- β-cristobalite SiO2 (space group I-42d), Nb substituting for Si, 1 in 16: HSE06 hybrid DFT computed largest energy gap near the Fermi level 4.432 eV, computed HOMO-LUMO energy gap ΔE$_{HL}$ 2.299 eV, net magnetic moment of the simulation cell (spin only) 1 Bohr magnetons; vs experiment: undoped SiO2 (amorphous, fused silica): band gap 9.0 eV (298 K)
- VMo$_{4}$ (space group C2/m), (010)-oriented surface, 6.6 Å slab: rMS-RPBEl (remark: doubtful: it includes the strain energy of another functional's geometry) surface energy σ 3.12 J m-2
- MgScIrNi (space group F-43m), (110)-oriented surface, 4.4 Å slab: HSE06 hybrid DFT computed VBM–CBM gap 0.00 eV
- YFeSi (space group P4/nmm), (100)-oriented surface, 12.0 Å slab: BEEF-vdW net magnetic moment μ 0.23 μ_B/atom
- Ag2CdI4 (space group I-42m), (101) surface, 22.7 Å film: TASK ionization potential (IP) 6.37 eV
- Ge2STe (space group Pmc21), sheet, 4 layers: rVV10 (remark: doubtful) ionization potential (IP) 4.04 eV
- TaSeTe (space group P3m1), two-dimensional structure, N = 2 layers: rVV10 cleaving energy 0.50 J m-2
- PtNi$_{2}$Cu$_{5}$ (space group Pbam), Zn incorporated on the Pt sublattice, on 1 of 4 sublattice sites: r2SCAN meta-GGA unit-cell parameter a 5.093 Å, b-axis lattice constant 10.18 Å, lattice constant c 3.582 Å, average bond length at the dopant site (12 nearest neighbors) 2.536 Å, atomic volume change ΔΩ/Ω$_{0}$ -0.755 %
- Co2Pt3Cu (space group P4/mmm): HSE06 hybrid DFT net magnetic moment μ 0.89 μ_B/atom
- Ti3W4 (space group Fmm2): EAM (force field) (remark: doubtful: the cell is unstable against strain in DFT) G$_{VRH}$ 65.73 GPa, E$_{Hill}$ 176.7 GPa, polycrystalline Poisson's ratio ν (Hill average) 0.344, polycrystalline P-wave velocity 4.691 km/s, polycrystalline transverse sound velocity 2.287 km/s, Θ$_{D}$ (elastic) 299.9 K
- orthorhombic YAlO$_{3}$, Ca incorporated on the Y sublattice, on 1 of 8 sublattice sites: r2SCAN meta-GGA unit-cell parameter a 5.317 Å, b-axis lattice constant 7.377 Å, lattice constant c 5.190 Å, average bond length at the dopant site (8 nearest neighbors) 2.465 Å, atomic volume change ΔΩ/Ω$_{0}$ 0.029 %
- Sc$_{3}$Pd$_{2}$Zn, (110)-cut slab, ca. 9 Å thick: HSE06 hybrid DFT DOS within ~0.2 eV of E$_{F}$ 0.570 states/eV per atom